First-principles data

LiNaS₄SbSc (P2/m)
functional: DFT (r2SCAN)
calculated band gap: 1.6 eV

Al₆As₃GaP₄ (R3m), neutral vacancy on the As sublattice (site 1 of 3), supercell of 42 atoms
functional: SOGGA
remark: doubtful: the moment doesn't fit the electron count, so bands are partly filled on this k-mesh
net spin moment of the cell: 0.750 μB
largest spin moment on one atom: 0.055 μB

ZrIrCuAl (F-43m), neutral Al-on-Zr antisite, 32-atom cell, from the pure elements
functional: DFT-PBEsol
formation energy: 0.3 eV

Ba₂BiNbO₆ (C2/c)
functional: DFT (r2SCAN)
lattice constant a: 8.525 Å
lattice constant b: 8.673 Å
lattice constant c: 8.525 Å